r2SCAN+rVV10 shifted to the HSE06 gap predicts that Ag2RbCs3Sb2 in Pm has a theoretical absorption edge offset above E_g of 0.22 eV, a direct absorption onset at α = 10 μm⁻¹ of 2.34 eV, a direct-transition absorption coefficient α(589 nm) of 1.6 per μm and a η_max of an ideal 0.5 μm thick solar cell (direct transitions only) of 22.0 %.

r2SCAN shifted to the HSE06 gap with spin–orbit coupling predicts that BiK9P4S16 in P21212 has a theoretical absorption edge offset above E_g of 0.00 eV, a direct absorption onset at α = 10 μm⁻¹ of 3.23 eV, a direct-transition absorption coefficient α(589 nm) of 0.00 per μm and a η_max of an ideal 0.5 μm thick solar cell (direct transitions only) of 15.0 %.

r2SCAN+U+rVV10 shifted to the HSE06 gap predicts that BiMnCl6 in C2 has a theoretical absorption edge offset above E_g of 0.13 eV, a direct absorption onset at α = 10 μm⁻¹ of 2.74 eV, a direct-transition absorption coefficient α(589 nm) of 7.1 per μm and a η_max of an ideal 0.5 μm thick solar cell (direct transitions only) of 21.0 %.

r2SCAN+U shifted to the HSE06 gap gives Cr3YBa2O7 in Pmmm a theoretical absorption edge offset above E_g of 0.41 eV, a direct absorption onset at α = 10 μm⁻¹ of 2.01 eV and a η_max of an ideal 0.5 μm thick solar cell (direct transitions only) of 18.2 %.

r2SCAN+U+rVV10 shifted to the HSE06 gap predicts that MoCu2KCl8 in P-1 has a theoretical absorption edge offset above E_g of 0.01 eV, a direct absorption onset at α = 10 μm⁻¹ of 1.01 eV, a direct-transition absorption coefficient α(589 nm) of 3.1 per μm and a η_max of an ideal 0.5 μm thick solar cell (direct transitions only) of 22.6 %.

r2SCAN+U shifted to the HSE06 gap predicts that Cu8Fe2O21P4 in C2 has a theoretical absorption edge offset above E_g of 0.01 eV, a direct absorption onset at α = 10 μm⁻¹ of 2.74 eV, a direct-transition absorption coefficient α(589 nm) of 0.00 per μm and a η_max of an ideal 0.5 μm thick solar cell (direct transitions only) of 14.4 %.

r2SCAN+rVV10 shifted to the HSE06 gap gives LiLaSe2 in R-3m a theoretical absorption edge offset above E_g of 0.82 eV, a direct absorption onset at α = 10 μm⁻¹ of 3.23 eV, a direct-transition absorption coefficient α(589 nm) of 0.00 per μm and a η_max of an ideal 0.5 μm thick solar cell (direct transitions only) of 2.0 %.

r2SCAN+rVV10 shifted to the HSE06 gap gives TlCsGeBr2Cl2 in I4mm a theoretical absorption edge offset above E_g of 0.01 eV, a direct absorption onset at α = 10 μm⁻¹ of 2.46 eV, a direct-transition absorption coefficient α(589 nm) of 0.00 per μm and a η_max of an ideal 0.5 μm thick solar cell (direct transitions only) of 19.0 %.